Simulation summary

Sc3H2FBr3I3 (space group Cm) | B3LYP (remark: doubtful: it includes the strain energy of another functional's geometry) | mixing enthalpy with respect to R3m ScHBrI and R3m ScFBrI: -2.871 meV per atom